Calculated properties

SCAN+rVV10 run on chalcopyrite MgGeAs₂ finished: computed widest gap near the Fermi level = 1.047 eV, computed gap between filled and empty levels = 1.047 eV
DFT-PBEsol run on HgSn₃Pb₂Te₆ (P1̄, triclinic) finished: density of states within about 0.4 eV of the Fermi level = 0.321 states/eV per atom
v2-sregTM run on CoZrSi(100) slab (P4/nmm, tetragonal), 9.3 Å slab finished: work function = 3.92 eV
HSE06+D3(BJ) run on Ga₃In₅Se₄S₄ (P1, triclinic), substitutional Br impurity at the Se site (Br_Se) (site 2 of 4), 1/8 substitution (remark: doubtful: a missing or small moment may come from starting with too little spin, or none) finished: net spin moment of the cell = 0.000 μB, largest spin moment on one atom = 0.000 μB
DFT-r2SCAN run on Pd₈CoFe₂ (C2/m, monoclinic) finished: density of states within about 0.4 eV of the Fermi level = 0.629 states/eV per atom, spin polarisation near the Fermi level = -49.72 %, largest spin moment on one atom = 3.410 μB
vdW-DF-cx run on BiLuO₂ (R3̄m, rhombohedral) finished: formation energy = -2.54 eV per atom
DFT-PBEsol run on CaNbO3 (Pnma), (001) surface, 8.2 Å film finished: density of states within about 0.2 eV of the Fermi level = 0.345 states/eV per atom
MACE-MPA-0 (machine-learned potential) run on Ni2AgCuIn2 (P3m1) finished: shear modulus (Hill average) = 18.58 GPa, Young's modulus (Hill average) = 52.81 GPa, elastic constant C11 = 175.6 GPa, elastic constant C12 = 94.08 GPa, elastic constant C13 = 74.57 GPa, elastic constant C33 = 164.9 GPa
BLYP run on AgAu₅Pd₂ (Pbam, orthorhombic), substitutional Cd impurity at the Au site (Cd_Au) (site 1 of 3), 1/20 substitution finished: density of states within about 0.4 eV of the Fermi level = 0.298 states/eV per atom
r²SCAN+D3(BJ)-ATM run on AuKS₃ (C2/c, monoclinic), neutral K vacancy (V_K), 30-atom cell, chemical potentials of the pure elements (remark: doubtful: it includes the strain energy of another functional's geometry) finished: formation energy = 3.71 eV
DFT-r2SCAN run on half-Heusler SnCoTa, substitutional Mo impurity at the Ta site (Mo_Ta), 1/8 substitution finished: lattice constant a = 5.914 Å, mean distance from the doped site to its 4 nearest neighbours = 2.539 Å, change in volume per atom = -0.409 %
PBEsol+SOC run on SnRuMnTi (F4̄3m, cubic) finished: magnetic moment = 0.23 μB per atom
DFT-PBEsol run on Pd₂CaSb(001) slab (Pnma, orthorhombic), 9.1 Å slab finished: work function = 3.94 eV
HISS run on Mg₄Sr(101) slab (I4/m, tetragonal), 12.8 Å slab finished: computed band gap = 0.00 eV
BEEF-vdW run on HfTaS3Se, Nb substituting for Ta in a sheet, 1 in 6 (remark: doubtful) finished: work function = 5.41 eV
BLYP run on Au₄Pd₂Ti(100) slab (C2/m, monoclinic), 4.5 Å slab finished: density of states within about 0.2 eV of the Fermi level = 0.661 states/eV per atom